Task: estimate the r2SCAN+rVV10 result for a Si dangling bond (backed by two Si and one Ge, a centre of the Pb family) near the interface of SiO2 on fully strained Si0.5Ge0.5(001) (a∥ = a_Si) (0.9 Å into the Si0.5Ge0.5 from interface 1, total charge 0, reaction: Si-H + H2O → Si-OH + H2) (remark: one path at one site in one model; the reactants have a lower arrangement; not checked against measurements).
Answer: E_rel of the initial state (ref. charge-neutral passivated site alone and free H2O) -0.23 eV

Q: What does RPBE give for the •Ga≡N3 defect near the interface of SiO2 on polar-face GaN (0.7 Å into the GaN from interface 1, the Ga face, (0001), of GaN against SiO2, total charge 0, reaction: among the atoms of Ga-F + H2O, a step that breaks Ga-F, Ga-O and Ga-O and forms Ga-O, Ga-O and Ga-F) (remark: one path at one site in one model; not checked against measurements)?
A: The E_rel of the initial state (ref. charge-neutral passivated site alone and free H2O) is 0.71 eV and the energy of the reaction end point, taking the isolated charge-neutral passivated site plus H2O(g) as zero is -0.82 eV.

Q: What does RPBE give for Si dangling bond with two Si and one O back bonds near the Si(001)/HfO2 interface (0.4 Å into the Si from interface 1, the upper (001) face of Si against HfO2, total charge 0, reaction: Si-F + H2O → Si-OH + HF) (remark: one path at one site in one model; an end point may not be fully relaxed; not checked against measurements)?
A: The E_rel of the initial state (ref. charge-neutral passivated site alone and free H2O) is 0.89 eV and the energy of the reaction end point, taking the isolated charge-neutral passivated site plus H2O(g) as zero is 1.39 eV.

Q: What does DFT (r2SCAN) give for a near-interfacial Si DB (back bonds to 2 O and 1 Si) in the SiO2/Si0.75Ge0.25(110) structure with Si0.75Ge0.25 constrained in-plane to the Si lattice (1.4 Å into the amorphous SiO2 from interface 1, total charge 0, reaction: Si-F + H2O → Si-OH + HF) (remark: one path at one site in one model; an end point may not be fully relaxed; the reactants have a lower arrangement; not checked against measurements)?
A: The E_rel of the initial state (ref. charge-neutral passivated site alone and free H2O) is 0.55 eV.

Task: estimate the hybrid DFT (HSE06) result for a Ge dangling bond with three Ge back-bonds in the near-interface region of Ge(001) covered by GeO2 (0.9 Å into the Ge from interface 1, total charge 0, reaction: Ge-Cl + H2O → Ge-OH + HCl) (remark: one path at one site in one model; not checked against measurements).
Answer: E_rel of the initial state (ref. charge-neutral passivated site alone and free H2O) 0.08 eV and saddle-point energy measured from the neutral passivated site and a gas-phase H2O molecule at infinite separation 1.01 eV